| crystal | space group | system | method | αL(300 K) from MD with a DFT-corrected MLIP [ppm/K] |
|---|---|---|---|---|
| SrBeSiO4 | P63 | temperature: 1200 | PET-MAD corrected by r2SCAN, by classical dynamics at 300 K | 11.8 |
| V₂BeO₆ | #96 | - | PET-MAD corrected by r2SCAN, by classical dynamics at 300 K | 23.7 |
| monoclinic Pr₂O₃ | - | temperature: 1600 | PET-OMat corrected by r2SCAN, by classical dynamics at 300 K | 10.7 |
| Si₃KrO₆ | #166 | temperature: 1200 | PET-MAD corrected by r2SCAN, by classical dynamics at 300 K | -2.4 |